First-principles data

Calculations on an ultrathin sheet of ordered In0.5Ga0.5Se (space group C2/m, monoclinic) (1-layer slab) with rev-vdW-DF2 yield a mean electron effective mass of 0.16 m_e.